[DFT (PBEsol)] monoclinic Bi₂Ge₂O₇ [C2/m], at 12 GPa (remark: without LO-TO splitting): ω_max(Γ) = 850 cm^-1
[r2SCAN meta-GGA] rhombohedral ordered ZnSe₀.₅Te₀.₅ [R3m] (remark: without LO-TO splitting): ω_max(Γ) = 226 cm^-1
[TASK] trigonal Ba₃Mg₂Cu₂Bi₄ [P3̄m1]: direction-averaged hole mass mh (harmonic mean) = 0.069 m_e
[r2SCAN meta-GGA] rhombohedral Zn₂SnSiO₆ [R3], +2.4% biaxial strain in the (11-20) plane: V/N = 10.1 Å³/atom